Computed values

PBEsol predicts that TiFe2Ni3O8 [C2/m] (remark: doubtful) has an average distance d_avg from Fe to the 6 nearest atoms of 1.921 Å and an average distance d_avg from Ti to the 6 nearest atoms of 1.974 Å.